DFT results

Compound & Symmetry & Functional & Shear modulus (Hill average) [GPa] & Young's modulus (Hill average) [GPa] & Poisson's ratio (Hill average) & Longitudinal speed of sound in a polycrystal [km/s] & Transverse speed of sound in a polycrystal [km/s] & Elastic Debye temperature [K] \\
\hline
Nb2W5 & #12 & MACE-MPA-0 (machine-learned potential) & 120.1 & 320.6 & 0.335 & 5.530 & 2.758 & 361.1 \\